Simulation summary

[optPBE-vdW] Al2Ga2InSb5 (Cm, No. 8): hole mass (harmonic mean over directions) = 0.073 m_e